Simulation summary

interstitial H at the Σ7 (321)[-111] symmetric tilt grain boundary in CsCl-type RuAl (1 solute atom per 1.00 nm²) was studied in RPBE (remark: not checked against measurements), where its lowest segregation energy relative to an interstitial site in bulk RuAl (negative = favored) equals -0.40 eV. Within r2SCAN, interstitial N at the coincidence interface of RuAl(110) with Ta-terminated WC-type TaN(0001) (Γ = 1/1.51 atoms/nm², 6:10 interface supercell, twisted by 24.7°, TaN lattice strained 1.6% and -0.5%) (remark: not checked against measurements; an idealized interface, with no sites tried inside the TaN) is found to have a lowest segregation energy relative to an interstitial site in bulk RuAl (negative = favored) of -1.54 eV. interstitial O at the metastable form of the coincidence interface of RuAl(110) with O-terminated α-quartz SiO2(0001) (Γ = 1/1.26 atoms/nm², 10:6 interface supercell, twisted by 0°, SiO2 lattice strained 1.1% and -1%) was studied in RPBE (remark: not checked against measurements; an idealized interface, with no sites tried inside the SiO2; the partner has distorted; the clean interface may be only metastable; the host has moments that may be an artifact; the interface was relaxed in a higher electronic state), where its lowest segregation energy relative to an interstitial site in bulk RuAl (negative = favored) equals -2.79 eV. Within r2SCAN, interstitial N at the coincidence interface of RuAl(110) with Ti-terminated TiN(111) (Γ = 1/1.64 atoms/nm², 13:21 interface supercell, twisted by 11.3°, TiN lattice strained 1.7% and -1.2%) (remark: not checked against measurements; an idealized interface, with no sites tried inside the TiN) is found to have a lowest segregation energy relative to an interstitial site in bulk RuAl (negative = favored) of -2.30 eV. interstitial N at the coincidence interface of RuAl(110) with Ti(0001) (most stable interstitial site, one solute atom per 1.26 nm², matched at 10:18 surface cells, rotated by 5.3°, Ti strained by -2.2% and -4.2%) was studied in r2SCAN (remark: not checked against measurements; an idealized interface, with no sites tried inside the Ti), where its segregation energy from the RuAl lattice interior, interstitial reference site (negative = stable segregation) equals -2.44 eV.